First-principles data

PET-MAD-S 1.6 (machine-learned potential) predicts that delafossite silver aluminate [#166] (biaxial ε∥ = +0.75%, (101̄0) plane) has an E(ε) − E(0) of 1.584 meV per atom and a ⟨σ∥⟩ (tension positive) of 2.986 GPa. r2SCAN+D3(BJ) predicts that Al₆InN₇ [#160] (+0.5% strain applied along the [0001] axis) has an E(ε) − E(0) of 0.362 meV per atom and an axial stress under uniaxial loading (tensile positive) of 2.111 GPa. PBEsol+D3(BJ) predicts that Ba₂OP₂Sr₂ [#139] (biaxial ε∥ = +2%, (001) plane) has an E(ε) − E(0) of 8.168 meV per atom and a ⟨σ∥⟩ (tension positive) of 2.427 GPa. WC predicts that AuBiS₂ [#166] (biaxial ε∥ = -0.75%, (0001) plane) has an E(ε) − E(0) of 0.469 meV per atom and a ⟨σ∥⟩ (tension positive) of -0.343 GPa. r2SCAN+D4+SOC gives BiCa₂OSbSr₂ [#107] (-1% strain applied along the [001] axis) an E(ε) − E(0) of 0.691 meV per atom and an axial stress under uniaxial loading (tensile positive) of -0.803 GPa. r²SCAN gives BeGe₂MgP₄ [#82] ((110)-plane biaxial strain: +2%, cell clamped out of plane) an E(ε) − E(0) of 9.283 meV per atom and a ⟨σ∥⟩ (tension positive) of 3.614 GPa. GGA-PBEsol gives AcBr2I [Cmcm] (+3% uniaxial strain along [010]) an E(ε) − E(0) of 2.022 meV per atom and an axial stress under uniaxial loading (tensile positive) of 0.561 GPa. SevenNet-l3i5 (machine-learned potential) predicts that O₆PbSc₂Sn [#146] (biaxial ε∥ = +2%, (0001) plane) has an E(ε) − E(0) of 8.898 meV per atom and a ⟨σ∥⟩ (tension positive) of 5.262 GPa. GGA-PBEsol predicts that chalcopyrite cadmium tin phosphide (shear strain of +1.5% between the [110] and [001] directions) has an E(ε) − E(0) of 0.721 meV per atom and a shear stress τ of 0.615 GPa. GGA-PBEsol gives CaMgSe₂ [#123] (biaxial ε∥ = -1.5%, (100) plane) an E(ε) − E(0) of 4.459 meV per atom and a ⟨σ∥⟩ (tension positive) of -1.874 GPa. GFN1-xTB (tight binding) gives rock-salt lead selenide (biaxial ε∥ = -1.2%, (110) plane) an E(ε) − E(0) of 4.239 meV per atom and a ⟨σ∥⟩ (tension positive) of -2.232 GPa. r2SCAN+rVV10 gives Mo₂Se₂Te₄W [#156] (biaxial ε∥ = -2%, (0001) plane) an E(ε) − E(0) of 11.29 meV per atom and a ⟨σ∥⟩ (tension positive) of -3.792 GPa. vdW-DF3-opt2 predicts that NaHf2N3 [P-3m1] (+1% biaxial strain in the (0001) plane) has an E(ε) − E(0) of 3.381 meV per atom and a ⟨σ∥⟩ (tension positive) of 4.573 GPa. PET-OMat-S (machine-learned potential) predicts that Mg₃BN₃ (magnesium boron nitride) [#123] (biaxial ε∥ = +1%, (001) plane) has an E(ε) − E(0) of 1.623 meV per atom and a ⟨σ∥⟩ (tension positive) of 2.340 GPa. vdW-DF2 gives Sn5S2Te3 [Cm] (+2% biaxial strain in the (001) plane) (remark: doubtful: it relaxed to a cell whose proportions differ from the given one's by over 8%) an E(ε) − E(0) of 2.547 meV per atom and a ⟨σ∥⟩ (tension positive) of 0.596 GPa. r2SCAN+D3(BJ)+SOC predicts that LiNaRaSe₄Sn [#82] (+3.6% strain along the [001] axis, no transverse cell relaxation) has an E(ε) − E(0) of 4.513 meV per atom and an axial stress under uniaxial loading (tensile positive) of 1.333 GPa.